Calculated properties

the aqueous cleavage of the Si-C bond of SiF-CH2 at a corner of the cage Si4(CH2)6, whose other corners bear H (a cluster model of SiC) by acid hydrolysis with H3O⁺, 3 further explicit waters, etchant at 1 mol/L, direct path with no adduct / r2SCAN-D4/SMD//B3LYP-D4 (remark: this method missed its lab check; the change with temperature is unreliable; probably too high, as the hydronium must stay beside the bond) / log₁₀(k_TST/s⁻¹) per bond (80 °C, [etchant] = 1 M) -15.0 / log₁₀(k_TST/s⁻¹) per bond (160 °C, [etchant] = 1 M) -11.2
amorphous Ga2O3 with one added water molecule (intact or forming two hydroxyl groups), at a site beside a void where it rests at charge 0 as two hydroxyls, with O bonded to Ga at 1.89 Å, Ga at 1.92 Å, and O bonded to Ga at 1.93 Å, Ga at 2.14 Å / DD-PBE0 (remark: a learned potential made the glass; not checked against measurements, and a related check on crystals missed; one site in one model) / relative energy of the two-OH form (intact molecule taken as zero) -0.97 eV
Zn substituting for Mo in free-standing monolayer 2H-MoSe2 / HSE (remark: not checked against measurements) / E_form (neutral, hcp Zn and bcc Mo references) 4.84 eV
[In(NH3)(OH)(H2O)4]²⁺ in aqueous solution, six-coordinate octahedral, total spin 0 / ωB97M-V/SMD//B3LYP-D4 with 12 explicit outer waters / sum of IAO charges on the outer-shell water molecules 0.49 e
a-InZnO (In:Zn = 2:1), In atom (bonded to 5 O; 3.17 Å from the defect) at an O vacancy (charge +2; the missing O was bonded to 3 In and 1 Zn; nearest metals Zn at 1.9 Å, In at 2.3 Å, In at 2.6 Å, In at 2.7 Å and In at 3.2 Å) / r²SCAN (remark: not checked against measurements; a learned potential made the glass; without the cell's charged background, about 0.2 eV higher per unit of positive charge; with the core hole its sign may differ) / initial-state ΔBE(In 1s) vs. the In mean in the defect-free film 0.06 eV / ΔEB(In 1s, initial state) with respect to the same site in the defect-free cell 0.15 eV
4H-SiC(000-1) with single-bilayer steps and hydrogen passivation everywhere but the reaction site, reaction SiH4(g) → SiH3* + H* (dissociative adsorption) at two neighbouring atoms of a step's edge (bare Si and bare Si), 2.62 nm² surface cell / transition-state theory on HSE06-D3(BJ)//r2SCAN+rVV10 (remark: r2SCAN+rVV10 missed its lab check on barriers; a barrierless path may exist; a spin crossing wasn't calculated; a structure isn't fully relaxed; its electronic state is in doubt) / decadic logarithm of the rate per available site in 1/s, from the gas phase over the barrier, at 1 Torr and 1100 °C 4.5 / decadic logarithm of the rate per available site in 1/s, from the gas phase over the barrier, at 1 Torr and 1350 °C 4.4 / decadic logarithm of the rate per available site in 1/s, from the gas phase over the barrier, at 1 Torr and 1600 °C 4.4
InGaZnO4 quenched into the amorphous state at 3 K ps⁻¹, O atom (bonded to 1 In, 2 Ga and 1 Zn; 2.52 Å from the defect) at an O vacancy holding one H (charge +1; as H on metal; the missing O was bonded to 1 In, 1 Ga and 2 Zn; nearest metals Zn at 1.7 Å, Zn at 1.8 Å, Ga at 2.1 Å, In at 3.0 Å and Zn at 3.2 Å) / r²SCAN (remark: not checked against measurements; a learned potential made the glass; includes a lasting rearrangement of the glass; without the cell's charged background, about 0.2 eV higher per unit of positive charge; with the core hole its sign may differ) / initial-state ΔBE(O 1s) vs. the O mean in the defect-free film 0.27 eV / ΔEB(O 1s, initial state) with respect to the same site in the defect-free cell 0.14 eV
reaction cyclo[CCHCHCHCH]* → CHCHCHCHC* on Si-terminated ZrSi2(021) (axes c < a < b) / optB88-vdW//rev-vdW-DF2 (remark: not checked against measurements) / ΔrE for separately adsorbed species 0.32 eV
bixbyite In2O3 (space group Ia-3), N on O's site next to Si on In's site, charge +3, spin 1/2, on the In site with 6 O at a mean 2.19 Å, about C1 symmetry, nucleus: In with 5 O at 2.09 to 2.31 Å, 3.56 Å from the atom with the most spin / PBEsol on HSE06 geometries (remark: the isotropic part lacks core polarization) / indium-115 isotropic HFC constant -35.2 MHz / axial hyperfine parameter b for indium-115 (with A∥ = a + 2b) -0.24 MHz
gaseous W, name: tungsten atom / ωB97M-V//ωB97X-D3(BJ) (remark: not checked against measurements; a ground state's spin is unsure) / adiabatic ionization potential 7.57 eV
gas-phase reaction Mo(NMe2)4 → MoH(NMe2)3 + MeN=CH2 / ωB97M-V//PBE0-D3(BJ) (remark: not checked against measurements; a ground state's spin is unsure) / ΔH(298 K) of reaction 176.1 kJ mol⁻¹ / Gibbs free energy of reaction at 298 K and 1 bar 112 kJ mol⁻¹ / Gibbs free energy of reaction at 500 K and 1 bar 67 kJ mol⁻¹ / Gibbs free energy of reaction at 700 K and 1 bar 23 kJ mol⁻¹
orthorhombic Hf0.5Zr0.5O2(100) on amorphous SiO2, model's 20 O atoms bonded to two Zr and one Hf in the orthorhombic Hf0.5Zr0.5O2 in a stack / PBEsol on HSE06 geometries (remark: atoms' shifts narrowly missed their lab check; one small model of the interface; the alloy is an ordered stand-in) / mean initial-state O 1s binding-energy shift (relative to the mean line inside the orthorhombic Hf0.5Zr0.5O2) -0.14 eV / lowest initial-state O 1s binding-energy shift (relative to the mean line inside the orthorhombic Hf0.5Zr0.5O2) -0.30 eV / highest initial-state O 1s binding-energy shift (relative to the mean line inside the orthorhombic Hf0.5Zr0.5O2) 0.21 eV